Simulation summary

r2SCAN gives RuBe2Si (I4/mmm) a heat of formation of -0.27 eV per atom.
r2SCAN gives SrCaIr4 (F-43m) a heat of formation of -0.42 eV per atom.
r2SCAN gives NaLiPdSe2 (Cmc2_1) a heat of formation of -0.94 eV per atom.
r2SCAN predicts that BaPt2O4 (Pnma) has a heat of formation of -1.35 eV per atom.
r2SCAN predicts that MgAgZn (Imma) has a heat of formation of -0.17 eV per atom.
r2SCAN gives Hf4InC2S (P-6m2) a heat of formation of -1.16 eV per atom.
r2SCAN predicts that NiPdSi (P-62m) has a heat of formation of -0.61 eV per atom.
HSE06 predicts that NaZnP (P4/nmm) has a heat of formation of -0.49 eV per atom.
r2SCAN+D4 predicts that SbF4 (C2) has a heat of formation of -2.47 eV per atom.
r2SCAN+rVV10 predicts that TlOH (P2_1) has a heat of formation of -0.89 eV per atom. As measured, TlOH (phase not stated) has a formation enthalpy of -238.9 kJ/mol (298 K).
r2SCAN predicts that KBH4 (R3m) has a heat of formation of -0.44 eV per atom. In experiments on KBH4 (Fm-3m), the formation enthalpy is -227.4 kJ/mol (298 K).
PBE0 gives AgNbMoO6 (P2_1) a heat of formation of -1.93 eV per atom.
HSE06 gives InAlO3 (P6_3/mmc) a heat of formation of -2.36 eV per atom.
r2SCAN predicts that ThAs2 (Pnma) has a heat of formation of -1.22 eV per atom.
HSE06 predicts that RbZn4As3 (P4/mmm) has a heat of formation of -0.39 eV per atom.
r2SCAN predicts that Rh3Pb7 (Im-3m) has a heat of formation of -0.11 eV per atom.